Calculated properties

Task: estimate the r²SCAN result for cubic AuCaLiSb (F-43m, cubic).
Answer: energy of formation -0.59 eV per atom

Task: estimate the r²SCAN result for tetragonal InPd3 (P4/mmm, tetragonal).
Answer: phonon-limited resistivity at 300 K along the best direction in r2SCAN 10.74 μΩ cm, ratio of the highest to the lowest resistivity by direction in r2SCAN 1.05, phonon-limited resistivity at 77 K by Ziman's formula in r2SCAN 2.01 μΩ cm, rise of the phonon-limited resistivity with temperature at 300 K in r2SCAN 0.352 % per K, Drude lifetime of the electrons at 300 K in r2SCAN 24.2 fs and plasma energy in r2SCAN 4.27 eV

Task: estimate the rev-vdW-DF2 result for trigonal B2SSe3W (P3m1, trigonal).
Answer: energy of formation -0.38 eV per atom

Q: What does HSE06 give for hexagonal AuBaGaH4 (P6_3mc, hexagonal)?
A: The theoretical band gap is 2.38 eV.

Q: What does r2SCAN, of the electrons alone, at long wavelengths give for Na3SCl (P63mc)?
A: The birefringence is 0.019 and the refractive index is 1.623.

Task: estimate the r2SCAN+rVV10 result for tetragonal Au3Cd2Ti2 (I4/mmm, tetragonal).
Answer: density 12.21 g/cm³, energy above competing phases 28 meV/atom, cohesive energy 3.75 eV/atom and states at Fermi level 0.39 per eV per atom

Q: What does r2SCAN with spin-orbit coupling give for cubic BiBr3Sr3 (Pm-3m, cubic)?
A: The valley splitting of the valence edge in r2SCAN is 0.000 meV.

Q: What does an independent-particle absorption spectrum (r2SCAN, shifted to HSE06's gap) give for monoclinic AlO4W (C2/m, monoclinic) (gap: HSE06, wavelength: 589, thickness: 500)?
A: The theoretical height of the onset of absorption above the band gap is 0.09 eV, the refractive index at 589 nm is 2.43 and the birefringence at 589 nm is 0.523.